Simulation summary

a 4-atom manganese cluster adsorbed on the α-cristobalite SiO2(101) surface bearing 2.4 trimethylsiloxy and 2.4 OH groups per nm² (unreacted with the surface) was studied in r2SCAN+rVV10 (remark: this method missed its lab check; may include a change of the surface itself; an atom lies within the surface; rests on an intact structure that is metastable against reacting with the surface; the flat form may be barely stable, or a saddle; its magnetic state differs between methods; the flat form isn't level), where its energy of the heaped or upright form relative to the flat-lying form equals -1.84 eV.
Within r2SCAN+rVV10, a 2-atom Re cluster on bare CoSi2(111), ending in a Si-Co-Si trilayer (unreacted with the surface) (remark: this method missed its lab check; rests on an intact structure that is metastable against reacting with the surface) is found to have an energy of the heaped or upright form relative to the flat-lying form of -0.08 eV.
Mg6 cluster on Ir(111) (unreacted with the surface) was studied in GGA-PBEsol (remark: the same calculation in r2SCAN+rVV10 missed its lab check), where its energy of the heaped or upright form relative to the flat-lying form equals 1.26 eV.
Mo_2 cluster on the clean m-WO3(001) surface (unreacted with the surface) was studied in GGA-PBEsol (remark: the same calculation in r2SCAN+rVV10 missed its lab check; may include a change of the surface itself; an atom lies within the surface), where its energy of the heaped or upright form relative to the flat-lying form equals 0.72 eV.